We ran r2SCAN on Na2UTeO7 (Ama2) and found that its energy above hull (E_hull) is 0.0 meV atom⁻¹, its cohesive energy Ec is 4.96 eV per atom, its mass density is 5.89 g/cm3 and its SOC-corrected formation energy is -2.258 eV per atom.

When CuFeCrO4 (P4122) is calculated with r2SCAN, the Curie temperature is 343 K, the MFA critical temperature Tc is 513 K, the Weiss constant θ is -498 K, the bandwidth of the spin-wave dispersion is 154 meV, the spin-wave stiffness is 892 meV Å² and the micromagnetic exchange stiffness is 4.9 pJ/m.

When Nb4ZnInC2 (P-6m2) is calculated with r2SCAN, the stiffness coefficient c11 is 320 GPa, the stiffness coefficient c12 is 91.3 GPa, the stiffness coefficient c13 is 109 GPa, the stiffness coefficient c33 is 265 GPa and the stiffness coefficient c44 is 104 GPa.

When CrNi2Rh5 (I4/mmm) is calculated with r2SCAN (remark: metallic, and in good metals electrons carry most of the heat), the K/G is 1.81, the longitudinal speed of sound is 6.06 km/s, the transverse speed of sound is 3.42 km/s, the average sound velocity is 3.80 km/s, the Debye temperature θD is 482 K and the minimum lattice thermal conductivity is 1.3 W/(m·K).

We ran r2SCAN on ScFeCoSi2 (I-4m2) and found that its Co–Si nearest-neighbor distance is 2.22 Å, its Fe–Si nearest-neighbor distance is 2.22 Å and its Sc–Si nearest-neighbor distance is 2.95 Å.

We ran r2SCAN+U on MgNiSnO4 (Imma) and found that its compression modulus is 158 GPa.

When rhombohedral double perovskite Ba2BiSbO6 is calculated with r2SCAN, the magnitude of e²qQ/h at the Bi site is 3.60 MHz, the highest-frequency Bi NQR line is 0.600 MHz, the main component Vzz of the EFG tensor at Sb is 0.135 ×10²¹ V/m², the Sb-site field-gradient asymmetry parameter is 0.00, the magnitude of e²qQ/h at the Sb site is 1.78 MHz and the highest-frequency Sb NQR line is 0.533 MHz.

We ran r2SCAN+rVV10 shifted to the HSE06 gap on Rb4BiF (Cmcm) and found that its na(589 nm) is 2.36, its n (E ∥ b, λ = 589 nm) is 2.69 and its refractive index at 589 nm for light polarized along c is 2.65.